Computed values

r2SCAN molecular dynamics predicts that the recoil ejection of F from the surface of initially bare α-quartz SiO2(0001), closed by siloxane bridges, then modified (added HF: 0.7 per nm²) (kick along the outward normal to the F atom, which has 1 F-Si bond to the surface and is outermost, 1.44 nm² cell at 0 K, one trajectory after a recoil of 8.162 eV) has a kinetic energy of F along the surface normal at t = 6.22 fs of 6.01 eV, a kinetic energy of F along the surface normal at t = 13.91 fs of 3.54 eV, a kinetic energy of F along the surface normal at t = 22.9 fs of 2.03 eV, a kinetic energy of F along the surface normal at t = 34.9 fs of 1.25 eV and a kinetic energy of F along the surface normal at t = 51.4 fs of 0.83 eV.
B2GP-PLYP-D3(BJ)//ωB97X-D3(BJ) predicts that the gas-phase ion-pair formation e⁻ + GaMe(NHtBu) → Ga(NHtBu)⁺ + CH3⁻ + e⁻ (remark: not checked against measurements) has a thermochemical onset at 0 K of 8.83 eV.